Simulation summary

| Formula | Space group | System | Method | Result |
|---|---|---|---|---|
| (NO2)W2F13 | P-1 | (-112) surface | r2SCAN+rVV10 | surface energy 0.1 J/m² |
| Ag3S2SbSe2 | No. 31 | - | r2SCAN+rVV10 | volume 25 Å³ per atom |
| β-mercuric iodate | - | - | r2SCAN+rVV10 | bulk modulus 47 GPa |
| rubidium lutetium fluoride (RbLuF4) | No. 62 | - | r2SCAN meta-GGA | formation energy -3.9 eV per atom |
| calcium lanthanum indium telluride (Ca2LaInTe4) | No. 139 | temperature: 300 | Boltzmann equation in PET-MAD, on a structure that the potential relaxed and DFT didn't | mean lattice thermal conductivity at 300 K by the Boltzmann equation in a learned potential 2.91 W/(m K); lattice thermal conductivity in its best direction at 300 K by the Boltzmann equation in a learned potential 3.20 W/(m K); lattice thermal conductivity in its worst direction at 300 K by the Boltzmann equation in a learned potential 2.32 W/(m K); ratio of the best direction's lattice thermal conductivity to the worst's at 300 K by the Boltzmann equation in a learned potential 1.38; mean lattice thermal conductivity with one isotope of each element at 300 K by the Boltzmann equation in a learned potential 2.93 W/(m K); mean width of the phonons, as a share of their frequency, at 300 K by the Boltzmann equation in a learned potential 2.68 % |
| silver manganese oxide (AgMnO2) | No. 12 | temperature: 300, grain: 50 | Boltzmann equation in PET-OMat, on a structure that the potential relaxed and DFT didn't | mean lattice thermal conductivity in grains of 50 nm at 300 K by the Boltzmann equation in a learned potential 10.04 W/(m K) |
| strontium titanium tin oxide (Sr2Ti3SnO9) | No. 6 | - | r2SCAN meta-GGA | formation energy -3.1 eV per atom |
| B4C3ScZr4 | No. 164 | - | r2SCAN meta-GGA | volume 12 Å³ per atom |
| MgSe (magnesium selenide) | No. 194 | - | r2SCAN+rVV10 | shear modulus 17.8 GPa; Young's modulus 48.3 GPa |
| chalcopyrite Sb2SiZn | - | - | r2SCAN meta-GGA | density 5.10 g/cm³; energy above competing phases 45 meV/atom; cohesive energy 2.84 eV/atom |
| BeLa3S4Te3Ti | No. 173 | - | r2SCAN meta-GGA | magnetic moment 0.0 μB per atom |
| rubidium barium lead oxide (Rb6BaPb8O12) | No. 146 | start: r²SCAN | G0W0@r2SCAN | least direct gap by G0W0 from r2SCAN 3.37 eV; excess of the least direct gap over the band gap by G0W0 from r2SCAN 0.06 eV |